{"compound": "tetragonal LiNi2Ga3 (0 0 1) surface", "space_group": "P4/mmm, no. 123", "system": "non-spin-polarized", "method": "DFT (r2SCAN)", "γ_surf [J m⁻²]": 1.0}
{"compound": "rhombohedral NiSi3", "space_group": "R-3m, no. 166", "method": "DFT (r2SCAN)", "modulus of rigidity (G) [GPa]": 53, "elastic modulus (E) [GPa]": 139}
{"compound": "tetragonal EuPb2Bi", "space_group": "P4/mmm, no. 123", "method": "r2SCAN+rVV10", "E_form [eV atom⁻¹]": -0.5}
{"compound": "Cs2Cu2TiGeO6", "space_group": "P2/c", "method": "r2SCAN+rVV10", "density [g/cm^3]": 4.70, "formation energy with respect to competing phases [meV/atom]": 84, "atomization energy per atom [eV atom⁻¹]": 4.89}
{"compound": "tetragonal ordered In0.5Al0.5P", "space_group": "I-42d, no. 122", "method": "DFT (r2SCAN)", "volume [A^3/atom]": 23}
{"compound": "trigonal Pt3Ag2Au4 (01-12) surface", "space_group": "P-3m1, no. 164", "method": "r2SCAN+rVV10", "γ_surf [J m⁻²]": 1.5}
{"compound": "tetragonal CaFe2P2 (0 0 1) surface", "space_group": "I4/mmm, no. 139", "method": "RPBE", "remark": "relaxed again to a volume 9% larger than its try's", "H adsorption energy (RPBE) [eV]": 0.25, "N adsorption energy (RPBE) [eV]": 0.36, "RPBE adsorption energy difference E_ads(H) − E_ads(N) [eV]": -0.11}
{"compound": "tetragonal germanium ditelluride", "space_group": "I-42d, no. 122", "method": "r2SCAN+rVV10", "E_form [eV atom⁻¹]": 0.0}
{"compound": "tetragonal Ca4SiTe2", "space_group": "I-42d, no. 122", "method": "hybrid DFT (HSE06)", "calculated band gap Eg [eV]": 1.6}
{"compound": "Ti6Ir2C5", "space_group": "R-3m", "method": "DFT (r2SCAN)", "volume [A^3/atom]": 11}
{"compound": "orthorhombic YAl2N3", "space_group": "Cmc2_1, no. 36", "method": "DFT (r2SCAN)", "volume [A^3/atom]": 12}
{"compound": "trigonal NiMoPS2 (0001) surface", "space_group": "P3m1, no. 156", "system": "slab: large", "method": "RPBE", "ΔE_CH3* (RPBE) [eV]": 0.96}
{"compound": "tetragonal MgCr2Pt9", "space_group": "P4/mmm, no. 123", "method": "DFT (r2SCAN)", "total magnetic moment per atom [μ_B/atom]": 0.0}
{"compound": "monoclinic Na2CaCu2Si2Se6", "space_group": "C2, no. 5", "method": "hybrid DFT (HSE06)", "calculated band gap Eg [eV]": 3.0}
{"compound": "orthorhombic HfPbBi", "space_group": "Fddd, no. 70", "method": "DFT (r2SCAN)", "modulus of rigidity (G) [GPa]": 27, "elastic modulus (E) [GPa]": 71}
{"compound": "InZr4N3", "space_group": "P63/mmc", "method": "DFT (r2SCAN)", "total magnetic moment per atom [μ_B/atom]": 0.0}
{"compound": "rhombohedral RhAuSn3", "space_group": "R3m, no. 160", "method": "DFT (r2SCAN)", "E_form [eV atom⁻¹]": -0.2}
{"compound": "tetragonal Cr5B4 (1 1 3) surface", "space_group": "P4_2/mmc, no. 131", "method": "DFT (r2SCAN)", "γ_surf [J m⁻²]": 2.7}
{"compound": "Na3V(SO4)3", "space_group": "R3c", "method": "DFT (r2SCAN)", "total magnetic moment per atom [μ_B/atom]": 0.0}
{"compound": "Sr15B4N14", "space_group": "P4", "method": "DFT (r2SCAN)", "E_form [eV atom⁻¹]": -1.0}
{"compound": "Na3InO3", "space_group": "P-1", "method": "hybrid DFT (HSE06)", "calculated band gap Eg [eV]": 3.0}
{"compound": "Zr37N38", "space_group": "R-3", "system": "(01-12) surface", "method": "DFT (r2SCAN)", "γ_surf [J m⁻²]": 2.4}
{"compound": "HfSnO4", "space_group": "P21212", "method": "DFT (r2SCAN)", "E_form [eV atom⁻¹]": -2.8}
{"compound": "hexagonal SrAs2O6", "space_group": "P6_3/mcm, no. 193", "method": "DFT (r2SCAN)", "E_form [eV atom⁻¹]": -1.9}
{"compound": "tetragonal niobium-germanium", "space_group": "P4_2/n, no. 86", "method": "DFT (r2SCAN)", "total magnetic moment per atom [μ_B/atom]": 0.0}
{"compound": "triclinic CaBi7V8O32", "space_group": "P1, no. 1", "method": "hybrid DFT (HSE06)", "calculated band gap Eg [eV]": 1.0}
{"compound": "orthorhombic Rb2CuNbTe4", "space_group": "Fddd, no. 70", "method": "r2SCAN+rVV10", "density [g/cm^3]": 4.81, "formation energy with respect to competing phases [meV/atom]": 0, "atomization energy per atom [eV atom⁻¹]": 3.60}
{"compound": "trigonal NaLiNb2Te4", "space_group": "P-3m1, no. 164", "method": "r2SCAN+rVV10", "total magnetic moment per atom [μ_B/atom]": 0.0}
{"compound": "orthorhombic K4ZnPdS4", "space_group": "Pccm, no. 49", "method": "DFT (r2SCAN)", "E_form [eV atom⁻¹]": -1.1}
{"compound": "monoclinic Cu(BF4)F2", "space_group": "P2_1/c, no. 14", "method": "r2SCAN+rVV10", "E_form [eV atom⁻¹]": -2.3}
{"compound": "orthorhombic cesium tetrachloromercurate (0 1 1) surface", "space_group": "Pnma, no. 62", "method": "r2SCAN+rVV10", "γ_surf [J m⁻²]": 0.2}
{"compound": "orthorhombic potassium disulfide", "space_group": "Cmce, no. 64", "method": "r2SCAN+rVV10", "total magnetic moment per atom [μ_B/atom]": 0.0}